Simulation summary

Q: What does r²SCAN give for Y₂MgRh₃ in P3̄m1?
A: The second-order elastic constant C11 is 180 GPa, the second-order elastic constant C12 is 86.9 GPa, the second-order elastic constant C13 is 86.1 GPa, the second-order elastic constant C33 is 179 GPa, the second-order elastic constant C44 is 48.9 GPa and the second-order elastic constant C14 is -2.7 GPa.

Q: What does r²SCAN+rVV10 give for RbCeSnSe₃ in P2₁/m?
A: The hole effective mass along the b axis is 22 mₑ.